compound, space group, system, functional, remark, result
F-containing a-HfO2 after O → 2 F exchange at 0.8 O/nm² (rearranged structure), -, 1.20 nm² surface cell, r²SCAN+rVV10, from a provisional projection; one patch of a glass that a learned potential made, "average ICOHP(F–Hf) (added F bound to 2 Hf, one or more of which sit over 0.6 Å above it) -3.83 eV; mean ICOBI bond order of F–Hf bonds for an added F atom bound to 2 Hf with at least one of them over 0.6 Å higher than itself 0.41"
α-cristobalite SiO2(101) with 4.9 Si-H per nm², -, surface O atom (bonded to 2 Si; level with the surface's top heavy atom; one of 4 alike), r²SCAN ΔSCF on r²SCAN+rVV10 geometries, "its lab check passed, but had no case like this", vacuum-referenced O 1s core-level binding energy calibrated against one experimental peak 537.81 eV; O 1s chemical shift referenced to the substrate's own O 1s line 0.08 eV; O 1s BE shift from the substrate line (initial-state part only) -0.05 eV; O 1s final-state shift vs. the substrate line 0.13 eV
a 6-atom Ir cluster on β-Si3N4(10-10) with 4.5 NH2 and 4.5 NH per nm², -, "lowest form found, unreacted with the surface", PBEsol, the same calculation in r2SCAN+rVV10 missed its lab check; an atom lies within the surface; may include a change of the surface itself; rests on an intact structure that is metastable against reacting with the surface, cluster binding energy per atom vs. separated adatoms on the surface (positive = bound) 2.15 eV; detachment energy of one atom to an isolated adatom 3.29 eV
"slab model of the tetragonal Hf0.5Zr0.5O2 (101) surface (P42/nmc, free-standing, 8 cation layers)", -, "indexed using lattice parameters 3.6, 3.6 and 5.2 Å, alternating planes of hafnium and zirconium, uptake of 4 H2O per 45 Å² cell on each face", r²SCAN+rVV10, not checked against measurements, average bond length d_avg of surface O coordinated to 3 metal atoms 2.08 Å; average net atomic charge (Bader) of surface oxygen with 3 cation neighbors -1.29 e; average bond length d_avg of surface O coordinated to 4 metal atoms 2.24 Å; average net atomic charge (Bader) of surface oxygen with 4 cation neighbors -1.33 e; ⟨M–OH⟩ bond length for surface OH on 1 metal center 2.12 Å; average Bader charge per surface OH with 1 cation neighbor -0.70 e
MoCl5* → MoCl4* + Cl* on Mo(110) precovered with 7.1 CH3/nm², -, surface cell area 1.12 nm², harmonic transition-state theory on r²SCAN+rVV10//rev-vdW-DF2, "the same calculation in rev-vdW-DF2 missed its lab check on clean surfaces' barriers; the layer rearranges into a higher form than its reference, and a lower one may exist; may be too fast, as any rise to the separated fragments isn't counted", "200 °C forward rate constant, log10(k/s⁻¹) 7.8; 300 °C forward rate constant, log10(k/s⁻¹) 8.7; 400 °C forward rate constant, log10(k/s⁻¹) 9.2; log10 of the reactive sticking coefficient at 300 °C, neglecting site blocking by the layer 0.0"
amorphous ternary oxide containing indium and zinc in a mole ratio of 2 to 1, -, "O atom (bonded to 4 In; 3.71 Å from the defect) at interstitial H (charge +1; as a hydroxyl; nearest metals In at 2.4 Å, In at 2.7 Å, In at 2.8 Å, In at 2.9 Å and In at 3.3 Å)", LAK on r²SCAN geometries, such values missed their lab check; a learned potential made the glass, ¹⁷O quadrupolar coupling constant C_Q -2.68 MHz
amorphous Al2O3 with 7.2 OH per nm², -, "reaction O-H* + SiMe3Cl → O-SiMe3* + HCl (SiMe3Cl = chlorotrimethylsilane), 1.11 nm² cell, gas at 10 Pa", transition-state theory on ωB97M-V//r²SCAN+rVV10, r2SCAN+rVV10 missed its lab check on sticking probabilities; a lower path may exist; one patch of a glass that a learned potential made; other bonds change too; the slab has a lower form, "lg(r_net / s⁻¹) per site, competing pathways excluded, T = 150 °C 0.1; lg(r_net / s⁻¹) per site, competing pathways excluded, T = 250 °C -0.2; lg(r_net / s⁻¹) per site, competing pathways excluded, T = 350 °C -0.4; lg(r_net / s⁻¹) per site, competing pathways excluded, T = 450 °C -0.5"
gaseous SiHF2⁻, -, "singlet, anion of: difluorosilyl radical", ωB97X-D3(BJ), -, zero-point energy correction 0.315 eV
Si (silicon), -, substitutional Pt dopant, DD-RSH-CAM, not converged with the cell's size, ZPL energy for electron capture by the +1 charge state 0.73 eV
CuAl, #12, "single Al self-diffusion hop by the vacancy mechanism, Al(4i) → equivalent Al(4i), d = 2.9 Å, jump vector (0.25, 0, 0.01) in units of a, b, c, β = 125°, nearest neighbor Cu at 2.50 Å", LAK + a wind-force scattering model, the same calculation in r2SCAN missed its lab check, "electron-wind parameter K = ρZ_wind for I ∥ jump vector, counted negative when the wind drives the atom along the electron flow -73 uOhm cm"
InGaZnO4 (IGZO), #10, "interstitial N, ordered cations, spin moment of 0 μB in the +5 charge state and 1 μB in the +4 charge state", HSE06, a lower electronic state was found; one charge is never the lowest (negative U); an unsure charge correction; such energies were too low in their lab check, "vertical emission energy for radiative electron capture at charge state +5 1.17 eV; vertical excitation energy from the VBM to the defect level, initial charge state +5 1.85 eV"
thermal atomic layer deposition of WSi2 from WOF4 followed by SiH2I2 on the Si-terminated (112) surface of tetragonal WSi2, -, "doses: 10 Pa for 2 s then 100 Pa for 10 s, with 5 s purges", a mean-field microkinetic model on r²SCAN+rVV10//rev-vdW-DF2 (worse than guessing on published processes), "this model missed its lab check; some by-products' volatility is assumed; saturation is unsure, as dense layers rebuild the surface; no growth of WSi2, with solid SiO2 favoured; that may be false, as this functional puts deposition too far uphill", net Si atom uptake per ALD cycle at 100 °C 0.00 atoms/nm²; net W atom uptake per ALD cycle at 100 °C 0.00 atoms/nm²
"amorphous Si2N2O with NH2, OH and NH surface densities of 1.7, 3.4 and 3.4 nm⁻², respectively", -, "etch step (*NH)2(*O)Si(OH) + HF(g) + HF(g) → (*NH)(*O)SiF(OH) + *NH2 + HF(g) (HF breaking the Si-N back bond, with a second HF as the proton's relay), reacting Si: initial d(Si-O) = 1.62, 1.66 Å, d(Si-N) = 1.70, 1.73 Å, 1.73 Å bond broken, 1.18 nm² supercell", r²SCAN+rVV10, "its edge-sharing tetrahedra may be unusually reactive; one patch of a glass that a learned potential made; one site of one small amorphous model; the surface is metastable, as it has a lower form", newly formed Si–F bond distance in the product state 1.60 Å; newly formed N–H bond distance in the product state 1.01 Å
gaseous Ti(C5Me5)(OMe)2, -, name: dimethoxo(pentamethylcyclopentadienyl)titanium, PBE0-D3(BJ)//ωB97X-D3(BJ), not checked against measurements; a ground state's spin is unsure; more diffuse functions might bind the anion more; the ion is at best metastable, EA_ad -0.17 eV; vertical detachment energy of the anion -0.07 eV
HI/(2×2)-O/Ir(111) with a quarter monolayer of fcc-site O, -, "undissociated, 0.98 molecules/nm²", RPBE, "not checked against measurements; at best metastable, as a reacted form is lower in r2SCAN+rVV10", ΔE_ads (negative means binding) -0.20 eV
"annealed O adlayer on CsCl-type ScAl(110), randomly deposited, areal density 7.8 atoms/nm²", -, "ensemble average over 2 supercells, each 128 Å² in surface area", r²SCAN, the bare face reconstructs in this cell, mean Al-O bond length between added atoms and substrate 1.85 Å; mean Sc-O bond length between added atoms and substrate 2.08 Å